Simulation summary

GaPt₂U (P6₃/mmc), Hᵢ defect
functional: r2SCAN meta-GGA
H binding energy (one added atom): -0.05 eV
volume occupied by a single inserted H atom: 4.4 Å3
M_tot(host cell + one H atom) − M_tot(host cell): 0.08 μ_B